Calculated properties

With HSE06, we obtain for Zr on Si's site next to interstitial O in alpha-quartz SiO2 (P3221) (in its lowest form at each charge) (remark: not checked against measurements) a lowest principal value of the elastic dipole (positive if it expands the crystal) (charge 0) of 1.8 eV, a middle principal value of the elastic dipole (positive if it expands the crystal) (charge 0) of 7.5 eV and a highest principal value of the elastic dipole (positive if it expands the crystal) (charge 0) of 9.4 eV. With HSE06 ΔSCF on r²SCAN+rVV10 geometries, we obtain for an O atom (bonded to C, and to Hf of the surface) of intact adsorbed acetic acid on hydroxyl-covered monoclinic HfO₂(001) with a bridging OH density of 7.6 × 10¹⁴ cm⁻² (surface coverage 0.95 nm⁻²) (remark: its lab check passed, but had no case like this; at best metastable, as a reacted form is lower) a core-level O 1s binding energy (from the vacuum level of the adsorbate-free surface, calibrated to one measured line) of 537.87 eV and a core-level O 1s binding-energy shift (relative to the substrate's own line) of 2.56 eV. Calculations on interstitial H (charge 0; as H on metal; nearest metals Ga at 2.2 Å, In at 2.8 Å, Ga at 2.8 Å, Ga at 3.0 Å and Ga at 3.1 Å) in amorphous In-Ga oxide (In:Ga = 1:5) with HSE06 (remark: not checked against measurements; a learned potential made the glass; the structure isn't a minimum in HSE06) yield an energy relative to the mean of the two neighbouring charge states (positive if this form is never stable, counting only the hydride at -1) of 1.88 eV. With r²SCAN+rVV10, we obtain for the band of the C-H stretch of CH3 bonded to N (the higher in wavenumber of 2 such; 2 modes per cell) at the reacting site after the step SiMe3* → SiMe2* + Me* (earlier: SiMe3(NMe2) dissociates at its bond to NMe2) on bare Ir(111) (1.0 nm² cell) (remark: the product may have lower forms) a mean length of the stretching bonds of 1.097 Å and a Cartesian force constant between the bond's two atoms (along the bond) of 28.8 eV/Å². With r²SCAN-D4//ωB97X-D3(BJ), we obtain for the gas-phase ligand exchange Sn(CH3)2Cl2 + Al(CH3)3 → Sn(CH3)3Cl + Al(CH3)2Cl (remark: not checked against measurements) an activation enthalpy at 298 K (from separated reactants, singlet path) of -0.7 kJ/mol. Calculations on a 3-atom cobalt nucleus on the clean RuAl(110) surface (lowest-energy isomer identified, without surface reaction) with RPBE (remark: the same calculation in r2SCAN+rVV10 missed its lab check) yield a binding energy per atom against isolated adatoms (positive if bound) of 0.14 eV, an energy to detach one atom as an isolated adatom of 0.37 eV, an energy per atom relative to the bulk metal of 0.76 eV and a binding energy per atom against free atoms (positive if bound) of 3.59 eV. With DD-PBE0 on HSE06 geometries, we obtain for silver at an interstitial site (Agᵢ) in alpha-Al₂O₃ (charge +2, spin 1/2, about Ci symmetry, nucleus: O with 4 Al at 1.84 to 1.98 Å, 4.63 Å from the atom with the most spin, mean of 2 alike) an isotropic ¹⁷O hyperfine coupling a of -1.94 MHz, an axial ¹⁷O hyperfine coupling b (A∥ = a + 2b) of -0.95 MHz, a quadrupole coupling eQVzz/h of ¹⁷O of 2.35 MHz and a net spin on the atom (in its Voronoi cell) of 0.005 electrons. With r²SCAN+rVV10, we obtain for Mg-Hf co-doped h-BN-like AlN (8.33% Mg, 8.33% Hf of cation sites), constrained to be planar (on a wurtzite-phase (0001) template at +2% epitaxial strain, single quasirandom Al₄₀Mg₄Hf₄N₄₈ supercell) an effective coordination number of N of 3.9 and a mean bond length of N of 1.904 Å.